Calculated properties

compound, space group, system, method, remark, result
"SiCl3F(ads) → SiCl3(ads) + F(ads) on Si-terminated RhSi(011) (MnP type, axes b < a < c)", -, -, RPBE//rev-vdW-DF2, further bonds break past the saddle, energy of the transition state relative to the gas-phase reactant 1.53 eV
reaction Al(CH3CH(CH2)CH3)3Cl* + Cu* → Al(CH3CH(CH2)CH3)2Cl* + Cu(CH3CH(CH2)CH3)* on Al-terminated θ-CuAl2(001), -, -, rev-vdW-DF2, "this method missed its lab check; the surface itself rearranges; the saddle is only one stage's, and another may be higher; DFT didn't follow the whole path; the saddle is mainly another motion than the bond's breaking", activation barrier from the separately adsorbed reactants 0.42 eV
HfCl4 on the Hf/N-terminated (100) surface of HfN, -, -, detailed balance with unit sticking on optB88-vdW//rev-vdW-DF2, the same calculation in rev-vdW-DF2 missed its lab check on binding energies; the program warned about an electronic state, log10 of the desorption rate constant in s⁻¹ (200 °C) -29.2; log10 of the desorption rate constant in s⁻¹ (300 °C) -21.0; log10 of the desorption rate constant in s⁻¹ (400 °C) -15.3
B at the [1-10] Σ11 (332) symmetric tilt grain boundary in bcc Mo, -, 1 solute atom per 0.93 nm², RPBE, the same calculation in r2SCAN missed its lab check, segregation energy from an interstitial site in bulk Mo (negative if bound) (most stable site) -2.07 eV
tetragonal CaIn, I4/mmm, after r2SCAN structural relaxation, r2SCAN with spin–orbit coupling, -, mean Fermi velocity 6.86 ×10⁵ m/s
amorphous Al2O3 with 7.2 OH per nm², -, "reaction O-H* + Mo(NtBu)2(NMe2)2 → O-Mo(NtBu)2(NMe2)* + HNMe2 (Mo(NtBu)2(NMe2)2 = bis(tert-butylimido)bis(dimethylamido)molybdenum) at a full inhibitor layer of butylphosphonic acid (bound by BuPO3H2 + OH* → PC4H10O3* + H2O; 5.4 per nm²), 1.11 nm² cell, gas at 10 Pa", transition-state theory on ωB97M-V//r2SCAN+rVV10, "not checked against measurements; crowded by its periodic images; from a constrained structure, not a true saddle; one patch of a glass that a learned potential made; the final products' energy is unknown; the reference layer relaxed to a lower form; the slab has a lower form; with estimated vibrations", "log10 of the net rate per site in s⁻¹, ignoring competing reactions (150 °C) -205.6; log10 of the net rate per site in s⁻¹, ignoring competing reactions (250 °C) -167.4; log10 of the net rate per site in s⁻¹, ignoring competing reactions (350 °C) -141.4"
tetragonal (P42/nmc) ZrO2:Ga with Ga at a cation-site fraction of 6.25% and compensating V_O at an O-site fraction of 1.56%, -, "Zr30Ga2O63 SQS supercell, one configuration, matched to the polar phase's (111) plane at +3% biaxial strain, own lowest-energy orientation", r2SCAN+rVV10, "this method missed its lab check; the tetragonal cell is distorted, and is tetragonal only on average", "mean static permittivity (at fixed strain) 42.5; static permittivity normal to the film (at fixed strain, with its fourfold axis at about 55° to the film's normal) 29.8; lowest principal static permittivity (at fixed strain) 19.1; middle principal static permittivity (at fixed strain) 36.2; highest principal static permittivity (at fixed strain) 72.2"
"clean strained-Si (001) surface (2×1, −3.0% in-plane strain)", -, "reaction Pb (adatom) + Si (top layer) → Pb (top layer) + Si (adatom) (an adatom's exchange into the top layer), surface supercell of 2.22 nm²", HSE06-D3(BJ)//r2SCAN+rVV10, not checked against measurements, reaction energy 0.46 eV
orthorhombic Hf0.5Zr0.5O2(100) slab supported on non-crystalline SiO2, -, O atom (bonded to 2 Hf at 1.99 to 2.54 Å and 1 Zr at 2.04 Å; 2.7 Å from the defect's centre; 3.1 Å into the orthorhombic Hf0.5Zr0.5O2 from the interface) at an O vacancy (charge -2; 5.7 Å into the orthorhombic Hf0.5Zr0.5O2 from the interface) in a stack, r2SCAN ΔSCF on HSE06 geometries, atoms' shifts narrowly missed their lab check; one small model of the interface; the alloy is an ordered stand-in, core-level O 1s binding-energy shift (relative to the mean line inside the orthorhombic Hf0.5Zr0.5O2 without the defect) -0.91 eV
conversion of aqueous [Sc(HO2)2(H2O)4]⁺ and HO2⁻ into dissolved [Sc(HO2)3(H2O)3] plus H2O, -, "ligand, in any protonation state: peroxide", r2SCAN-D4/SMD//B3LYP-D4 with no outer waters, the same calculation in ωB97M-V/SMD missed its lab check; the method's mean absolute error on like measurements is 8.8 log units, log10 of the binding constant at 25 °C 11.7
zinc monoxide, -, "pair made of Cu incorporated on the Zn sublattice and N incorporated on the O sublattice, charge +2, spin 1, about Cs symmetry, nucleus: O with 1 N at 1.36 Å and 2 Zn at 2.11 Å, 1.36 Å from the atom with the most spin", hybrid DFT (HSE06), -, principal ¹⁷O hyperfine value (smallest in size) -7.81 MHz; principal ¹⁷O hyperfine value (middle in size) 9.65 MHz; principal ¹⁷O hyperfine value (largest in size) -40.6 MHz; core-polarization part of the isotropic ¹⁷O hyperfine coupling 16.5 MHz
polar Pca2₁ phase of ZrO2 with 6.25 cat.% Gd and compensating vacancies on 1.56% of O sites, -, "(111) film, ε_xx = ε_yy = -1%, single SQS cell (Zr30Gd2O63), lowest unconstrained switching pathway found, 32 f.u. switched", DFT (PBEsol), not checked against measurements, switching barrier 17.4 meV per formula unit
reaction TiCl4(g) + 5/2 SiH4(g) → TiSi2(s) + 1/2 SiCl2(g) + 7/2 H2(g) + 3 HCl(g), -, -, ωB97M-V with measured sublimation enthalpies and rev-vdW-DF2's formation energy of the solid, this method missed its lab check, reaction enthalpy at 298 K 1.59 eV
H interstitial in 5:1:3 (In:Ga:Zn) amorphous In-Ga-Zn oxide, -, averaged over sites, r2SCAN + transition-state theory, a learned potential made the glass; not checked against measurements, "log10 of the lowest-barrier hop's rate per second (charge +1, the proton moves to another O, at 100 °C) 4.3; log10 of the lowest-barrier hop's rate per second (charge +1, the proton moves to another O, at 250 °C) 6.9; log10 of the lowest-barrier hop's rate per second (charge +1, the proton moves to another O, at 400 °C) 8.2"
gaseous RuH(PF3)2, -, name: hydridobis(trifluorophosphine)ruthenium, ωB97M-V//ωB97X-D3(BJ), -, Ru 4d share of the extra electron's orbital in the relaxed anion 55 %; P 3p share of the extra electron's orbital in the relaxed anion 18 %; P 3s share of the extra electron's orbital in the relaxed anion 13 %; F 2p share of the extra electron's orbital in the relaxed anion 7 %; share of the extra electron's orbital in the relaxed anion that lies outside the free atoms' occupied shells 7 %; root-mean-square radius of the extra electron's orbital in the relaxed anion 1.8 Å
"second transition state in the aqueous cleavage of the Si-O bond of SiF-O at a corner of the cage Si4O6, whose other corners bear H (a cluster model of SiO2) by OH⁻", -, "3 further explicit waters, etchant at 1 mol/L, associative path; at this point: Si-O breaks", ωB97M-V/SMD//B3LYP-D4, -, Si-O Wiberg bond order (bond to the leaving group) 0.26; intrinsic atomic orbital charge on the central Si 1.93 e; intrinsic atomic orbital charge on the leaving O -1.02 e
4H-carborundum, -, interstitial Mn atom, hybrid DFT (HSE06), a lower state may be missing; this method missed its lab check, highest stable charge 2 e; lowest stable charge -1 e
amorphous SiN:H network in which H makes up 20% of the atoms (Si44N62H26 cell), -, "reaction Si-N + H2 → Si-H + H-N of one molecule with one Si-N bond, for one representative 1.71 Å Si–N bond, attacked Si coordinated by 4 N, leaving N by 3 Si, at 111° and 131° to the breaking bond", PBE0-D3(BJ) on r2SCAN+rVV10 geometries, the glass is a bond-switching model; the attacked bond doesn't fully break, calculated gap of the cell at Γ (in the product) 5.81 eV
SiBrI + H⁻ channel of DEA to gaseous SiHBrI, -, -, r2SCAN-D4//ωB97X-D3(BJ), not checked against measurements, thermochemical threshold energy at 0 K 1.57 eV
amorphous In-Ga-Zn oxide (In:Ga:Zn = 1:3:6), -, "9 O atoms (those within 4 Å of the defect) at an O vacancy (charge +2; the missing O was bonded to 1 In and 2 Zn; nearest metals In at 2.1 Å, Zn at 2.3 Å, Zn at 3.0 Å, Ga at 3.3 Å and Zn at 3.4 Å)", DFT (r2SCAN), "not checked against measurements; a learned potential made the glass; without the cell's charged background, about 0.2 eV higher per unit of positive charge", mean initial-state O 1s binding-energy shift (relative to the same atoms without the defect) 0.33 eV
"In-Ga-Zn oxide (amorphous, 2:1:1 metal atomic ratio)", -, "Ga atom (bonded to 5 O at 1.83 to 2.00 Å), pristine, quenched model 4", LAK on r2SCAN geometries, "such values missed their lab check; a learned potential made the glass; the sign means little, as η is near 1", quadrupole coupling C_Q of ⁷¹Ga 12.5 MHz
Si substituting for Mo at the asymmetric 60° grain boundary (-9 3 4)/(-5 -1 20) in C11b MoSi2, -, most favorable arrangement found at an antisite density of 6.63 nm⁻², RPBE, not checked against measurements; a lower structure may exist, segregation energy from a substitutional site in bulk MoSi2 (negative if bound) (mean per antisite atom) -2.83 eV
amorphous In-Zn-O with In:Zn = 1:3, -, "Zn atom (bonded to 4 O; 3.68 Å from the defect) at interstitial H (charge -1; as a hydroxyl; nearest metals In at 2.4 Å, Zn at 2.5 Å, Zn at 2.6 Å, Zn at 2.8 Å and Zn at 2.9 Å)", DFT (r2SCAN), "such values missed their lab check; a learned potential made the glass; it may ionize in a larger cell; metals trap two of the electrons, and in HSE06 such forms are almost never as stable as charge +1; includes a lasting rearrangement of the glass", quadrupole coupling C_Q of ⁶⁷Zn 15.4 MHz; field-gradient asymmetry η 0.71
gas-phase reaction WOF2 → WOF + F, -, -, r2SCAN+rVV10//PBE0-D3(BJ), -, reaction enthalpy at 298 K 591.1 kJ/mol
α-cristobalite SiO2(101) with 4.9 single silanols per nm², -, "ordered monolayer of the aminosilane C10H12F5NSi (O-H* + R-SiMe2(NMe2) → O-SiMe2R* + HNMe2, R = pentafluorophenyl), 2.45 molecules per nm², 2 per cell", rev-vdW-DF2, not checked against measurements, "reaction energy per molecule (from the uncoated surface and the gas, negative if favourable) -0.97 eV; reaction energy per area (from the uncoated surface and the gas, negative if favourable) -2.4 eV/nm²"
gaseous RhBr3, -, name: rhodium tribromide, B2GP-PLYP-D3(BJ)//ωB97X-D3(BJ), a ground state's spin is unsure, electronic energy of the triplet relative to the singlet 0.36 eV; electronic energy of the quintet relative to the singlet 0.46 eV
"Sn substituting for Zn, with H added, near the a-Al2O3/a-InGaZn4O7 interface", -, 0.3 angstroms inside the InGaZn4O7 (amorphous) from interface 1, TASK, one site in one model; a metastable level in HSE06; the glass itself may hold the carrier; its depth differs with its charge; the same calculation in HSE06 missed its lab check, transition level above valence band of amorphous InGaZn4O7 (+3/+2) 1.99 eV
"In-Ga-Zn oxide (amorphous, 3:1:1 metal atomic ratio)", -, "Zn atom (bonded to 4 O; 3.26 Å from the defect) at an O vacancy (charge 0; the missing O was bonded to 3 In; nearest metals In at 1.7 Å, In at 2.0 Å, In at 2.6 Å, Zn at 3.3 Å and In at 3.6 Å)", LAK on r2SCAN geometries, such values missed their lab check; a learned potential made the glass, quadrupole coupling C_Q of ⁶⁷Zn 20.2 MHz
gaseous Sc(OAc)3, -, -, PBE0-D3(BJ), -, Sc-O distance (centre to ligand) 2.123 Å; intrinsic atomic orbital charge on the central Sc 1.55 e; Bader charge on the central Sc 2.18 e
homogeneous gas reaction of Ni(PF3)3 with N2O yielding NiO(PF3)3 and N2 by transfer of an oxygen atom, -, -, ωB97X-V, "a species has a lower, rearranged form; a species is a high-lying triplet, not what would really form", Ni-O distance (new bond in the first product) 1.69 Å; Ni-O Mayer bond order (new bond in the first product) 1.47; Hirshfeld charge on the Ni in the first product -0.09 e
gaseous GeF, -, name: fluorogermylidyne radical, binary-encounter-Bethe (BEB) theory on Hartree-Fock orbitals with an ωB97M-V threshold, not checked against measurements, total electron-impact ionization cross section at 8 eV 0.0957 Å²; total electron-impact ionization cross section at 10 eV 0.499 Å²; total electron-impact ionization cross section at 12 eV 0.840 Å²; total electron-impact ionization cross section at 15 eV 1.35 Å²; total electron-impact ionization cross section at 20 eV 2.21 Å²; total electron-impact ionization cross section at 30 eV 3.45 Å²
reaction SiBr3I* → SiBr3* + I* on Si-terminated ZrSi2(021) (axes c < a < b), -, -, harmonic transition-state theory on r2SCAN+rVV10//rev-vdW-DF2, the same calculation in rev-vdW-DF2 missed its lab check on barriers; the saddle is mainly another motion than the bond's breaking, "log10 of the forward rate constant in s⁻¹ (200 °C) 11.5; log10 of the forward rate constant in s⁻¹ (300 °C) 11.6; log10 of the forward rate constant in s⁻¹ (400 °C) 11.8; log10 of the backward rate constant in s⁻¹ (300 °C, per site at unit coverages) -6.2; log10 of the reaction probability per collision from the gas (300 °C) -0.2"